{"compound": "tetragonal Fe2AsI", "space_group": "P4mm, No. 99", "system": "2D form, 1-layer slab", "method": "PBE+D3(BJ)", "remark": "doubtful", "electron work function [eV]": 5.17}
{"compound": "tetragonal TaNiAl2", "space_group": "I-4m2, No. 119", "system": "(100) slab, 3.8 Å thick", "method": "revPBE", "electron work function [eV]": 3.68}
{"compound": "trigonal PdTeSe", "space_group": "P3m1, No. 156", "system": "(11-20) slab, 5.9 Å thick", "method": "PBE", "electron work function [eV]": 4.98}
{"compound": "2H-LaBr2", "system": "2D form, 1-layer slab", "method": "LDA", "electron work function [eV]": 4.56}
{"compound": "tetragonal TiNbO4", "space_group": "I-4m2, No. 119", "system": "(100) slab, 3.9 Å thick", "method": "PBE", "electron work function [eV]": 3.99}
{"compound": "hexagonal AuCd", "space_group": "P-6m2, No. 187", "system": "(11-20) slab, 6.1 Å thick", "method": "PBE+D3", "electron work function [eV]": 4.04}
{"compound": "trigonal Ni6AuCu2Sn3", "space_group": "P-3m1, No. 164", "system": "(10-10) slab, 3.6 Å thick", "method": "PBE", "electron work function [eV]": 4.38}
{"compound": "LaSe", "system": "(001) thin film, ca. 9 Å thick, outermost lanthanum exchanged for lutetium", "method": "SCAN", "electron work function [eV]": 3.05}
{"compound": "TaSi2", "system": "(0001) thin film, thickness: approx. 9 Å", "method": "r2SCAN", "electron work function [eV]": 4.22}
{"compound": "fcc Au", "system": "(111) slab, 11.8 Å thick", "method": "PW91", "electron work function [eV]": 5.23, "experiment": "work function 5.3 eV (single crystal, (111) face)"}
{"compound": "Pt2Ni", "space_group": "P-3m1", "system": "(0001) surface, 6.5 Å film", "method": "PBEsol", "electron work function [eV]": 5.52}
{"compound": "GeCrTe3", "system": "vanadium substitutional on Cr in a sheet, with 25% vanadium", "method": "PBEsol", "electron work function [eV]": 5.01}